DFT results

1. gas-phase reaction Mo(OiPr)6 + H2O → Mo(OH)(OiPr)5 + iPrOH: transition-state theory on r²SCAN-D4//PBE0-D3(BJ) (remark: not checked against measurements; the barrier from the reactants' complex may be much higher) log10 of the pseudo-first-order rate coefficient (s⁻¹) at 200 °C under 100 Pa of the co-reactant -6.1, log10 of the pseudo-first-order rate coefficient (s⁻¹) at 300 °C under 100 Pa of the co-reactant -4.9, log10 of the pseudo-first-order rate coefficient (s⁻¹) at 400 °C under 100 Pa of the co-reactant -4.0
2. cubic silicon (Si) (#227), K in an interstitial site at the coherent twin boundary with (111) twin plane, charge +1, relative to its lowest site in the bulk: HSE06 on r²SCAN geometries (VASP) (remark: not checked against measurements) relative energy of the site adjacent to 6 silicon atoms at a distance of 0.0 Å from the middle of the fault -1.563 eV
3. solid Ti(C6H6NO)2(OiPr)2 (C6H6NO has SMILES [O-]Cc1ccccn1), molecular crystal, space group P21/c, 4 formula units per primitive cell: r²SCAN+rVV10//rev-vdW-DF2 (remark: the same calculation in rev-vdW-DF2 missed its lab check on differences between like compounds) energy of sublimation in the static-lattice approximation 164.3 kJ/mol, Δ_subH at 298 K (approximated by static Δ_subE − 2RT) 159.4 kJ/mol
4. gaseous MoI4, name: molybdenum tetraiodide: B2GP-PLYP-D3(BJ)//ωB97X-D3(BJ) (remark: not checked against measurements; probably a little low, as the bonds to iodine come out too short) vertical electron affinity 2.15 eV, vertical detachment energy of the anion 3.02 eV
5. gaseous BCl2(NHMe), name: dichloro(methylamino)borane: CCSD(T)//ωB97X-D3(BJ) (remark: not checked against measurements; the ion is at best metastable; a dipole-bound anion wouldn't show in this basis) electron affinity (adiabatic) -0.65 eV
6. gas-phase reaction Ir(dmp)3 → Ir(dmp)2 + dmp, dmp: 3-dimethylaminopropyl: a collision-limit estimate on r²SCAN-D4//PBE0-D3(BJ) (remark: not checked against measurements) log10 k∞ (s⁻¹), upper bound, 200 °C -6.1, log10 k∞ (s⁻¹), upper bound, 300 °C -1.1, log10 k∞ (s⁻¹), upper bound, 400 °C 2.5
7. hydroxylated monoclinic HfO2(001), with 7.6 bridging OH per nm², band of the bend of OH bonded to two Hf (the highest in wavenumber of 3 such; 2 modes per cell) at the reacting site before the step O-H* + SiMe3(NMe2) → O-SiMe3* + HNMe2, 1.1 nm² cell: r²SCAN+rVV10 (remark: such values missed their lab check in r2SCAN+rVV10) intensity-weighted ⟨ν̃_harm⟩ 1108 cm-1, harmonic frequency ω of the deuterated analog (D for H) 803 cm-1
8. melt-quenched amorphous InGaZnO4 (quench rate 3 K/ps), O atom (bonded to 2 In, 1 Ga and 1 Zn; 3.12 Å from the defect) at an O vacancy holding one H (charge -1; as H on metal; the missing O was bonded to 1 In, 1 Ga and 1 Zn; nearest metals In at 1.7 Å, Ga at 1.8 Å, Zn at 2.1 Å, Zn at 2.8 Å and Ga at 3.1 Å): r2SCAN (remark: not checked against measurements; a learned potential made the glass; metals trap two of the electrons, and in HSE06 such forms are almost never as stable as charge +1; without the cell's charged background, about 0.2 eV higher per unit of positive charge; with the core hole its sign may differ) O 1s binding energy shift in the initial-state approximation, relative to the O mean in the pristine film 0.29 eV, O 1s binding energy shift without final-state effects, relative to the same atom in the absence of the defect -0.10 eV
9. Re_Mo defect in freestanding single-layer 2H-MoS2 at +4% biaxial strain: HSE06 (remark: depends on the cell's size; a hybrid suits the metal reservoir poorly; a lower bound, as the guest's own compounds aren't counted; not checked against measurements) neutral defect formation energy under Mo-rich conditions, with μ_Re referenced to hcp Re 1.59 eV, neutral defect formation energy under S-rich conditions, with μ_Re referenced to hcp Re -1.18 eV
10. monoclinic Hf0.5Zr0.5O2 (P21/c) alloyed with Si at 3.12% of the metal sites, stress-free, one quasi-random Zr16Hf15SiO64 cell: LDA (remark: not checked against measurements) theoretical electronic band gap (counting any defect levels) 3.64 eV
11. hexagonal ruthenium metal (Ru) (#194), Sc substituting for Ru at the (10-11) coherent twin boundary: r2SCAN Bader charge of Sc on the tighter site in the fault plane 1.46 e, distance from Sc to its nearest atom, on the tighter site in the fault plane 2.586 Å, scandium Bader net charge away from the fault (bulk-like site) 1.50 e, shortest bond length of Sc in the bulk-like region away from the fault 2.702 Å, relaxation volume Ω_rel in the bulk-like region distant from the fault 5.0 Å^3
12. clean anatase TiO2(101), O atom (in Cl3MoO; bonded to Mo, and to Ti of the surface) of reacted MoOCl4 (split into Cl3MoO (on O and Ti) and Cl (on Ti)), coverage 0.86 per nm²: r²SCAN ΔSCF on r²SCAN+rVV10 geometries (remark: not checked against measurements; other products may be lower) O 1s core-level shift (CLS) from the line of O bound to Mo in gas-phase MoOCl4 -1.93 eV, ΔBE_initial(O 1s) vs. O bonded to Mo in MoOCl4(g) -0.58 eV, final-state component ΔE_final of the O 1s shift from O bonded to Mo in MoOCl4 gas -1.35 eV
13. the reaction SiCl3CH2CHCH2* → SiCl2CH2CHCH2* + Cl* on Ni/Si-terminated NiSi(111): optB88-vdW//rev-vdW-DF2 (remark: the same calculation in rev-vdW-DF2 missed its lab check) activation energy (Ea) relative to the adsorbed reactant state 0.83 eV, ETS − E(gas-phase reactant) -1.04 eV
14. gas-phase electron-impact dissociative ionization Ag(C2H4) + e⁻ → C2H4⁺ + Ag + 2e⁻: PBE0-D3(BJ)//ωB97X-D3(BJ) (remark: not checked against measurements) 0 K thermochemical threshold energy 10.31 eV
15. Hf0.5Zr0.5O2 (polar orthorhombic Pca2₁) doped with Al on 6.25% of the cation sublattice and charge-balanced by vacancies on 1.56% of O sites, (111) film at -2% biaxial strain, one quasi-random Hf15Zr15Al2O63 cell: r2SCAN (remark: not checked against measurements; the polar phase is strongly distorted) ε∞ (mean) 4.74
16. cyclo[CCHCH2CHCHCHCH2CH]* → cyclo[CCCH2CHCHCHCH2CH]* + H* on Rh(111): RPBE//rev-vdW-DF2 (remark: not checked against measurements) ΔEr (each adsorbed species calculated separately) -0.08 eV